With HSE06+D3(BJ), we obtain for Mo2ReS5Te (Cm, No. 8) a DOS within ~0.4 eV of E_F of 0.237 states/eV per atom.